Simulation summary

Task: estimate the r2SCAN meta-GGA result for Ra₄As₃PH₄ (No. 160).
Answer: formation energy from the elements -0.82 eV per atom